Within PBE0-D3(BJ)/SMD//B3LYP-D4 with 12 explicit outer waters, the reaction [Fe(C3H2O4)(H2O)4](aq) ⇌ [Fe(C3H2O4)(OH)(H2O)3]⁻(aq) + H⁺(aq) (ligand, in any protonation state: malonate) (remark: the same calculation in ωB97M-V/SMD missed its lab check; the method's mean absolute error on like measurements is 2.2 log units) is found to have a pKa value at 25 °C of 8.5.